DFT results

Within r2SCAN+rVV10 and r2SCAN, ZrSe2 in P63mc is found to have an electron Fröhlich parameter α_e of 1.67, an electron polaron stabilization energy of 45 meV and a polaron mass for electrons of 1.1 mₑ.

Within r²SCAN, CaMgNiH4 (calcium magnesium nickel hydride) in P2_13, No. 198 is found to have an electron Fröhlich parameter α_e of 3.87, an electron polaron stabilization energy of 134 meV, a Fröhlich polaron coupling constant for holes of 3.59 and a hole polaron binding energy of 124 meV.

Within r²SCAN, Bi3NF6 in Pbcm, No. 57 is found to have an electron Fröhlich parameter α_e of 3.74, an electron polaron stabilization energy of 174 meV and a polaron mass for electrons of 2.2 mₑ.